Simulation summary

According to r2SCAN+rVV10, CsCuZnAl4Ge4S12 (I-4) has a crystallographic density Dx of 3.36 g/cm^3, an E_compound − E_competing phases of 40 meV/atom and a cohesive energy (E_coh) of 4.15 eV atom⁻¹.
At the r²SCAN level, SrHgS2 (Pnma) shows a crystallographic density Dx of 5.58 g/cm^3, an E_compound − E_competing phases of 41 meV/atom and a cohesive energy (E_coh) of 3.37 eV atom⁻¹.
According to r²SCAN, SnZn₁₉CuGe₁₉N₄₀ (P1) has a crystallographic density Dx of 6.11 g/cm^3 and an E_compound − E_competing phases of 28 meV/atom.
According to r2SCAN+rVV10, InS (I4/mmm) has a crystallographic density Dx of 5.54 g/cm^3, an E_compound − E_competing phases of 24 meV/atom and a cohesive energy (E_coh) of 3.53 eV atom⁻¹. In experiments on InS (Pnnm), the density is 5.18 g/cm³.
At the r²SCAN level, barium aluminum tantalate (Fm-3m) shows a crystallographic density Dx of 7.58 g/cm^3, an E_compound − E_competing phases of 0 meV/atom and a cohesive energy (E_coh) of 6.55 eV atom⁻¹.
At the r2SCAN+rVV10 level, SnCuCsS₃ (I-4m2) shows a crystallographic density Dx of 4.46 g/cm^3, an E_compound − E_competing phases of 25 meV/atom and a cohesive energy (E_coh) of 3.70 eV atom⁻¹.
At the r²SCAN level, Ta₃O₇Br (Cmcm) shows a crystallographic density Dx of 6.97 g/cm^3, an E_compound − E_competing phases of 17 meV/atom and a cohesive energy (E_coh) of 6.96 eV atom⁻¹.
At the r²SCAN level, Mo₃Li₂S₄ (P-1) shows a crystallographic density Dx of 4.80 g/cm^3, an E_compound − E_competing phases of 7 meV/atom and a cohesive energy (E_coh) of 4.62 eV atom⁻¹.